First-principles data

* aqueous-phase hydrolysis of the Ge-Si linkage by H3O⁺ in the Ge(SiH3)3-SiH3 cluster representing SiGe, 3 more waters included explicitly, 1 mol dm⁻³ etchant, proceeds dissociatively: r²SCAN-D4/SMD//B3LYP-D4 (remark: this method missed its lab check; ωB97M-V's barriers for Ge and SiGe are far above those from measured etch rates) Gibbs energy barrier at 25 °C (largest rise from the reactants or any minimum reached first) 200.6 kJ/mol, log10 of the Eyring rate per bond in s⁻¹ (25 °C, 1 mol/L of etchant) -22.3
* the aqueous cleavage of the Ge-O bond of Ge(OH)3-OSiH3 (a cluster model of SiGe's oxide) by OH⁻, 4 further explicit waters, etchant at 1 mol/L, associative path: PBE0-D3(BJ)/SMD//B3LYP-D4 (remark: this method missed its lab check) Gibbs energy barrier at 25 °C (largest rise from the reactants or any minimum reached first) 29.7 kJ/mol, log10 of the Eyring rate per bond in s⁻¹ (25 °C, 1 mol/L of etchant) 7.6
* the aqueous cleavage of the Si-C bond of Si(OH)3-CF3 (a cluster model of a low-k film, as made or after a plasma) by HF2⁻, 3 further explicit waters, etchant at 1 mol/L, associative path: PBE0-D3(BJ)/SMD//B3LYP-D4 (remark: this method missed its lab check) Gibbs energy barrier at 25 °C (largest rise from the reactants or any minimum reached first) 67.7 kJ/mol, log10 of the Eyring rate per bond in s⁻¹ (25 °C, 1 mol/L of etchant) 0.9
* NH3-aided attack of water that breaks the Ge–Ge bond of the Ge cluster model GeH2(OH)-GeH3 in the aqueous phase, 3 extra explicit H2O, [etchant] = 1 M, direct, adduct-free alternative to the lowest pathway found: ωB97M-V/SMD//B3LYP-D4 (remark: this method missed its lab check; ωB97M-V's barriers for Ge and SiGe are far above those from measured etch rates) Gibbs energy barrier at 25 °C (largest rise from the reactants or any minimum reached first) 116.9 kJ/mol